Computed values

orthorhombic LaYMn$_{2}$Os$_{2}$P$_{4}$ (C222, #21) was studied in DFT-HSE06, where its enthalpy of formation equals -0.59 eV per atom.

monoclinic La$_{5}$Nb$_{2}$O$_{12}$ (C2/m, #12) was studied in BEEF-vdW, where its enthalpy of formation equals -3.35 eV per atom.

CaHfN2 (I41/amd) was studied in RPA@r2SCAN, where its enthalpy of formation equals -1.58 eV per atom.

Within AM05, Ta2WNbP4 (P-6m2, no. 187) (remark: doubtful: it includes the strain energy of another functional's geometry) is found to have an enthalpy of formation of -0.90 eV per atom.

Within TM, rhombohedral Ga$_{3}$AlBP$_{5}$ (R3m, #160) (remark: doubtful: it includes the strain energy of another functional's geometry) is found to have an enthalpy of formation of -0.24 eV per atom.

orthorhombic Ca$_{4}$InGa$_{5}$Si$_{2}$ (Imm2, #44) was studied in PET-OMat-S (machine-learned potential), where its enthalpy of formation equals -0.39 eV per atom.

Zn2SnS2Se (P3m1) was studied in DFT-PBEsol, where its enthalpy of formation equals -0.49 eV per atom.

CsAgC2 (P42/mmc) was studied in vdW-DF2, where its enthalpy of formation equals -0.01 eV per atom.

Within DFT-r2SCAN, cubic Ba$_{2}$SrNa (F$\bar{4}$3m, #216) is found to have an enthalpy of formation of 0.08 eV per atom.

Within DFT-PBEsol, SrO2 (Pa-3) is found to have an enthalpy of formation of -1.93 eV per atom. In the lab, SrO2 (tetragonal, I4/mmm) shows a formation enthalpy of -153.2 kcal/mol (298 K).

Within DFT-PBEsol, Na3LiH4Se4 (P1) is found to have an enthalpy of formation of -0.58 eV per atom.

Within DFT-HSE06, tetragonal BeHgGe$_{2}$P$_{4}$ (I$\bar{4}$, #82) is found to have an enthalpy of formation of -0.15 eV per atom.

rhombohedral LiCaSeCl (R3m, #160) was studied in DFT-r2SCAN, where its enthalpy of formation equals -1.93 eV per atom.

orthorhombic AlGa$_{3}$N$_{2}$AsSb (Pmm2, #25) was studied in DFT-r2SCAN, where its enthalpy of formation equals -0.15 eV per atom.

orthorhombic Na$_{2}$PbI$_{4}$ (Cmmm, #65) was studied in PBEsol+D3(BJ) (remark: doubtful: it includes the strain energy of another functional's geometry), where its enthalpy of formation equals -1.29 eV per atom.

tetragonal TiSiO$_{4}$ (titanium orthosilicate) (I$\bar{4}$, #82) was studied in DFT-PBEsol, where its enthalpy of formation equals -2.95 eV per atom.

ScCu4Au (F-43m) was studied in SevenNet-0 (machine-learned potential), where its enthalpy of formation equals -0.32 eV per atom.

CaGaSi (Pmmm) was studied in DFT-HSE06, where its enthalpy of formation equals -0.45 eV per atom.

cubic W$_{3}$Cr (Fm$\bar{3}$m, #225) was studied in RPA@PBEsol (remark: doubtful: it includes the strain energy of another functional's geometry), where its enthalpy of formation equals 0.08 eV per atom.

orthorhombic HgCu$_{2}$SiS$_{2}$Se$_{2}$ (Fmm2, #42) was studied in DFT-r2SCAN, where its enthalpy of formation equals -0.42 eV per atom.

Within DFT-r2SCAN, Zn2ZrO4 (Pbam) is found to have an enthalpy of formation of -2.44 eV per atom.

IrZnCuGa (F-43m) was studied in DFT-r2SCAN, where its enthalpy of formation equals -0.13 eV per atom.

VMoNi10 (P-1) was studied in DFT-r2SCAN, where its enthalpy of formation equals -0.06 eV per atom.

trigonal TiMoS$_{3}$Te (P3m1, #156) was studied in r2SCAN+rVV10, where its enthalpy of formation equals -1.04 eV per atom.

monoclinic Sr$_{2}$Ca$_{2}$Pb$_{2}$P$_{2}$BiSb (Cm, #8) was studied in rMS-RPBEl, where its enthalpy of formation equals -0.67 eV per atom.

scheelite-type lutetium orthovanadate was studied in BEEF-vdW, where its enthalpy of formation equals -3.01 eV per atom.

Cs2PbF2Cl2 (I4/mmm) was studied in r2SCAN+rVV10+SOC, where its enthalpy of formation equals -2.37 eV per atom.

cubic K$_{3}$TeH (Pm$\bar{3}$m, #221) was studied in DFT-HSE06, where its enthalpy of formation equals -0.78 eV per atom.

monoclinic KNaCu$_{2}$TeSe (C2/m, #12) was studied in DFT-HSE06, where its enthalpy of formation equals -0.75 eV per atom.

Within PET-OMAD-S (machine-learned potential), cubic SrCaAuAs (F$\bar{4}$3m, #216) is found to have an enthalpy of formation of -0.94 eV per atom.

Within DFT-PBEsol, tetragonal Ag$_{2}$HgGeS$_{4}$ (I$\bar{4}$, #82) is found to have an enthalpy of formation of -0.25 eV per atom.

tetragonal Ti$_{3}$RhCo$_{2}$ (P4/mmm, #123) was studied in DFT (LDA) (remark: doubtful: it includes the strain energy of another functional's geometry), where its enthalpy of formation equals -0.53 eV per atom.